Crystal; Symmetry; Case; Functional; Remark; Result
C2H8ClNOGe; P-1; using the C2H8ClNOSi cell parameters; G0W0+BSE; -; "E_b (lowest direct exciton) 1.659 eV; first bright exciton energy E_X 5.374 eV; RI at 589 nm (incl. excitons) 1.668"
hexagonal Li3Sb; P63/mmc; -; GGA-PBEsol; without LO-TO splitting; highest-frequency Γ mode without LO–TO splitting 424 1/cm
1T-HfS2; -; -; optB88-vdW; -; mean atomic volume 22.3 Å3/atom
SnCd2Pb2Se5; P-1; P-1-ordered, unlike-pair fraction 60%; MACE-MPA-0 (machine-learned potential); -; ΔH_f -0.51 eV/atom
ZnSiO3; Amm2; using the ZnGeO3 cell parameters; GW (G0W0@HSE06); -; computed minimum direct energy gap 5.905 eV
Ni2Fe2Co3Mn; P-4m2; -; GGA-PBEsol; not the ground state; "elastic stiffness constant C44 173.5 GPa; ν_VRH 0.314; v_L (polycrystal) 7.002 km s⁻¹; shear sound speed (polycrystalline) 3.647 km s⁻¹; Debye characteristic temperature from elastic data 555.5 K"
Co2Pt5Ni5; C2/m; -; r²SCAN; -; total magnetic moment per atom 0.84 μB/atom
Pt3Ir2; R-3m; -; r²SCAN; -; ΔH_f 0.01 eV/atom
MgPdAu6; I4/mmm; -; EAM (force field); -; mean atomic volume 17.0 Å3/atom
IrCaO3; P6_322; (0001)-plane biaxial strain: +1%; CHGNet 0.3.0 (machine-learned potential); -; "strain energy per atom 0.802 meV atom⁻¹; mean in-plane stress σ_∥ (positive = tensile) 0.958 GPa"
VBSbO; P4/nmm; using the VBAsO cell parameters; GGA-PBEsol; -; total magnetic moment per atom 0.58 μB/atom
PdPtHf4; P4/mmm; (001)-plane biaxial strain: -0.75%; MACE-MPA-0 (machine-learned potential); -; mean atomic volume 19.4 Å3/atom